DFT results

Formula; Space group; Case; Method; Distance from the Pt atom to its nearest neighbour, N (charge -3) [Å]; Displacement of the Pt atom from the lattice site (charge -3) [Å]
Al7BN8; Cm; Pt on B's site, an ordered alloy; DD-RSH-CAM; 2.15; 0.58